DFT results

## bare Au(111), surface Au atom (bonded to 9 Au, and to Al of the adsorbate; 0.1 Å above the adsorbate-free surface's top heavy atom; one of 2 alike) beside the adsorbed product of the step AlMe3 → AlMe2* + Me*, coverage 0.86 per nm²
PBEsol ΔSCF on r2SCAN+rVV10 geometries results
remark: its lab check passed, but had no case like this; the real surface's full reconstruction is left out; the product may have lower forms
Au 4f7/2 core-level binding energy relative to EF (calibrated against one experimental peak): 83.94 eV
Au 4f7/2 relative binding energy (substrate line set to zero): -0.01 eV